Calculated properties

clean Si0.25Ge0.75(001)-2×1, band of the Si-H stretch of SiH2 bonded to C and Si (2 modes per cell) at the reacting site after the step SiH3CH3(g) → SiH2CH3* + H* (at the two atoms of one dimer (bare Si and bare Si)), in-plane cell area of 2.5 nm² by DFT (PBEsol) (remark: the product may have lower forms) -> average length of the bonds undergoing the stretching vibration 1.503 Å
amorphous InGaZnO_x (In/Ga/Zn molar ratio 2/1/3), O atom (neighbours Zn at 1.93 Å (which has 4 O), Zn at 1.95 Å (4 O), Zn at 2.00 Å (4 O), In at 2.22 Å (5 O)), defect-free, melt-quenched sample 5, broadened by 1 eV, energy scale aligned to the experimental peak of ZnO by r²SCAN with a full core hole (remark: not checked against measurements; a learned potential made the glass) -> O K-edge absorption cross section at the 1st of 3 peaks 0.90 Mb, O K-edge XANES peak height (absolute cross section, 2nd of 3 peaks) 0.90 Mb, O K-edge NEXAFS cross section at the 3rd of 3 maxima 0.66 Mb
non-crystalline In-Zn oxide of metal composition In:Zn = 1:1, O atom (bonded to 1 In and 3 Zn; 2.93 Å from the defect) at an O vacancy holding one H (charge +1; as H on metal; the missing O was bonded to 1 In and 2 Zn; nearest metals Zn at 1.7 Å, Zn at 1.9 Å, In at 2.2 Å, Zn at 3.3 Å and Zn at 3.5 Å) by DFT (r2SCAN) (remark: not checked against measurements; a learned potential made the glass; without the cell's charged background, about 0.2 eV higher per unit of positive charge; with the core hole its sign may differ) -> ΔEB(O 1s, initial state) with respect to the pristine-film O average 0.17 eV, O 1s binding energy shift without final-state effects, relative to the same atom in the absence of the defect 0.26 eV
thermal ALD of RuAl on Al-terminated RuAl(100) from Ru(acac)2(CO)2, then Al(N(CH3)2)3, then H2, doses: 10 Pa for 2 s then 100 Pa for 10 s then 100 Pa for 10 s, with 5 s purges, acac: acetylacetonate by a mean-field microkinetic model on optB88-vdW//rev-vdW-DF2 (worse than guessing on published processes) (remark: this model missed its lab check; the precursor already loosens a ligand as it lands; the model has no sink for the precursor's carbon, so any that stays limits growth; saturation is unsure, as dense layers rebuild the surface; no growth of RuAl, with solid Al2O3 favoured; that may be false, as this functional puts deposition too far uphill; the co-reactant alone keeps depositing its own metal) -> net Al growth per cycle at 400 °C 0.46 atoms/nm², net Ru growth per cycle at 400 °C 0.13 atoms/nm²
cubic ZrC (#225), platinum diffusion via vacancies, on the Zr sublattice, in a pair with one Zr vacancy by DFT (r2SCAN) (remark: this method missed its lab check; a lower path may be missing) -> activation energy of diffusion at a fixed vacancy concentration 3.14 eV
cleavage of the Cr(CO)4–H2O bond in gas-phase Cr(CO)4(OH2) by ωB97M-V//ωB97X-D3(BJ) (remark: not checked against measurements) -> bond dissociation energy D_0 0.98 eV
PtSe2 monolayer on a polar single-layer CuGaP2Se6 substrate, PtSe2(√3×√3)/polar layer(1×1), interlayer twist 30°, polar layer strained to commensurability, its Cu-free face at the interface, its dipole away from the interface by r²SCAN+rVV10 (remark: not checked against measurements) -> valence band maximum relative to the vacuum above (at 0.73 of the way from Γ to M in the supercell's folded zone) -5.947 eV, layer-resolved VBM weight (layer 1, numbered bottom to top) 14 %, layer-resolved VBM weight (layer 2, numbered bottom to top) 86 %, vacuum-aligned CBM (top-surface vacuum, supercell Γ) -4.996 eV, layer 1 contribution to the CBM (layers counted from the bottom) 96 %, layer 2 contribution to the CBM (layers counted from the bottom) 4 %
hydroxyl-terminated α-Al2O3(0001) at a bridging OH coverage of 15.3 nm⁻², O atom (in CH3AlClO3; bonded to H and O; accepting an H bond from O, donating an H bond to Cl) of the adsorbed product of the step O-AlMeCl* + O3 → O-AlCl(CH2-OOOH)* (earlier: AlMe2Cl monomer binds at O-H and loses Me as CH4), surface coverage 0.73 nm⁻² by r²SCAN on r²SCAN+rVV10 geometries (remark: the product may have lower forms; less sure, as electrons probably drifted into a level that the hole pulls down) -> Q_Bader of O (final state, incl. core-hole charge) -0.50 e, screening electrons gained by the adsorbate with the core hole (Bader count, which overstates charge transfer) 0.12
one C atom on free-standing monolayer h-BN with a single N vacancy, the relaxed defect's two sides differ, and one is called the upper by r²SCAN+rVV10 (remark: barely checked against measurements) -> energy of the most stable site referenced to the pristine-sheet adatom -10.11 eV
strontium-doped Hf0.25Zr0.75O2, monoclinic P21/c polymorph, 6.25% cation-site substitution, 3.12% of O sites vacant as compensation, stress-free, Zr23Hf7Sr2O62 SQS supercell, one configuration by r²SCAN+rVV10 -> mass density 6.650 g/cc, effective frequency of the polar lattice vibrations 336 1/cm
reaction Ir(acac)3* → Ir(CH3C(O)CC(CH3)O)(acac)2* + H* on Ir(211) precovered with 5.5 O per nm², 1.82 nm² cell, acac: acetylacetonate by harmonic transition-state theory on optB88-vdW//rev-vdW-DF2 (remark: the same calculation in rev-vdW-DF2 missed its lab check on clean surfaces' barriers; the layer rearranges into a higher form than its reference, and a lower one may exist; the search may have missed a lower arrangement of the layer; may be too fast, as any rise to the separated fragments isn't counted) -> log10 of the rate constant of the forward reaction in s⁻¹ at 200 °C 1.5, log10 of the rate constant of the forward reaction in s⁻¹ at 300 °C 3.6, log10 of the rate constant of the forward reaction in s⁻¹ at 400 °C 5.0
TiO2(101) (anatase, clean surface), C atom (bonded to H, 2 C and Co; one of 5 alike) of intact adsorbed CoCp(CO)2, surface coverage 0.86 nm⁻² by HSE06 ΔSCF on r²SCAN+rVV10 geometries (remark: not checked against measurements) -> core-level C 1s binding-energy shift (relative to C bonded to H, 2 C and Co in gaseous CoCp(CO)2) -0.40 eV
monoclinic InGaZnO4 (#10), pair made of a substitutional nitrogen impurity at the oxygen site and antisite zinc on the gallium sublattice, ordered-cation cell, O site, neighbours 2 Ga + 2 Zn, d_avg = 1.99 Å, M = 2 μB (q = 0), M = 1 μB (q = -1), metastable at q = -1 by hybrid DFT (HSE06) (remark: one charge is never the lowest (negative U); the pair isn't bound at some charges; such barriers missed their lab check, and real ones can be far lower) -> Eb,n (classical, CC diagram, q = 0 before capture) 0.21 eV, Marcus barrier for electron capture in charge state 0 0.30 eV, classical hole trapping barrier from configuration-coordinate potential energy curves, defect charge -1 before capture 0.14 eV, ΔEb for h⁺ capture (Marcus), initial charge state -1 0.08 eV
reaction ScCp2Cl* → ScCpCl* + (Cp)* on Sc/Si-terminated ScSi(010) (axes c < a < b) by r²SCAN+rVV10//rev-vdW-DF2 (remark: this method puts whole depositions too far uphill) -> reaction energy relative to isolated adsorbed species, without coadsorbate interactions -0.04 eV
diffusion of the pair of substitutional Sn and a vacancy on Si sites along the (131) twin boundary in C54 TiSi2, with a the shortest axis and c the longest by RPBE (remark: not checked against measurements) -> defect segregation energy with respect to bulk TiSi2 (negative = bound) -1.32 eV
the reaction CuI* → Cu* + I* on Al-terminated θ-CuAl2(001) precovered with 3.4 CH3CH(CH2)CH3 per nm², 1.46 nm² cell by harmonic transition-state theory on r²SCAN+rVV10//rev-vdW-DF2 (remark: the same calculation in rev-vdW-DF2 missed its lab check on clean surfaces' barriers; the surface itself rearranges; DFT didn't follow the whole path) -> log10 of the rate constant of the forward reaction in s⁻¹ at 200 °C 9.8, log10 of the rate constant of the forward reaction in s⁻¹ at 300 °C 10.2, log10 of the rate constant of the forward reaction in s⁻¹ at 400 °C 10.5, log10 kb (s⁻¹ per site, unit coverages) at 300 °C 7.7, log10 of the reactive sticking probability at 300 °C, assuming no blocking by the layer 0.0